First-principles data

wurtzite AlN, Ru_Al defect, charge -1, spin 1, about C3v symmetry, nucleus: Ru with 4 N at 2.11 to 2.13 Å, part of the defect and with the most spin; HSE06 hybrid DFT (remark: transition-metal guests' couplings missed their lab check; the ground state is unsure; the orbital term is left out, and may be large); weakest principal component of the ruthenium-101 hyperfine interaction: 23.2 MHz; principal component of the ruthenium-101 hyperfine interaction with the second-largest magnitude: 23.2 MHz; largest-magnitude principal value of the ¹⁰¹Ru hyperfine tensor: 113 MHz; core-polarization contribution to the ¹⁰¹Ru Fermi-contact hyperfine term: 17.2 MHz